Computed values

We ran r2SCAN+rVV10 on GdRhTe(1 1 0) (F-43m) and found that its electron work function is 3.28 eV. When ThAuAl2(1 1 2) (Cmcm) is calculated with the study of adsorption in HSE06 (starting from r2SCAN's structures), the COOH adsorption energy (HSE06) is -2.00 eV, the HCOO adsorption energy (HSE06) is -3.32 eV and the ΔE_ad(COOH) − ΔE_ad(HCOO) from hybrid DFT (HSE06) is 1.328 eV. When the (310) surface of Ta4CoBe (I422) (no spin) is calculated with DFT (r2SCAN), the γ_surf is 2.92 J/m^2. We ran DFT (r2SCAN) on NaZnP(0 0 1) (P4/nmm) and found that its ionization energy is 2.40 eV. We ran DFT (r2SCAN) on NbFeP (Pnma) and found that its incompressibility is 265 GPa. When Hf4BN3(01-18) (R-3m) is calculated with r2SCAN+rVV10, the electron work function is 2.98 eV. When Y5BiTe5 (C2/m) is calculated with r2SCAN+rVV10, the incompressibility is 53 GPa. When ScWSi (Pnma) is calculated with r2SCAN+rVV10, the modulus of rigidity is 103 GPa and the elastic modulus (E) is 257 GPa. When ZrCuZn5(0 0 1) (P4/mmm) is calculated with RPBE (remark: on (001), C next to Cu, O to Zn and Zr), the RPBE energy of CO2 fragments coadsorbed on neighboring sites is -0.04 eV. When the (010) surface of SrCuScTe3 (Cmcm) (atoms: as cut) is calculated with r2SCAN+rVV10, the IE (semilocal DFT) is 2.49 eV and the semi-local DFT electron affinity (EA) is 2.02 eV. When the (010) surface of Tb2Ni2Cd (Cmmm) is calculated with DFT (r2SCAN), the DFT-r2SCAN adsorption energy of atomic fluorine is -2.697 eV. When V2Si (I4/mcm) is calculated with DFT (r2SCAN), the incompressibility is 203 GPa. We ran DFT (r2SCAN) on CrB-type PrNi and found that its root mean square Fermi velocity is 4.57 10⁵ m/s, its a-axis plasma frequency is 4.53 eV, its ω_p (E ∥ b) is 3.08 eV and its ω_p (E ∥ c) is 5.12 eV. When normal spinel MgGa2O4 is calculated with DFT (r2SCAN), the modulus of rigidity is 85 GPa and the elastic modulus (E) is 222 GPa. We ran hybrid DFT (HSE06) on Ra3SrTi4O12 (I4mm) and found that its calculated E_gap with SO coupling is 3.35 eV. When K2PbCr2O8 (R-3m) is calculated with r2SCAN+rVV10, the closest approach in energy of the top valence band to the next lower band around the VBM is 0.16 eV, the hole effective mass in the lightest direction is 4.38 mₑ, the m_h* along the heaviest direction is 6.42 mₑ, the magnitude of the exchange splitting of the valence band edge is 0.00 eV and the energy separation between the highest and second-highest valence bands at the VBM k-point is 0.55 eV.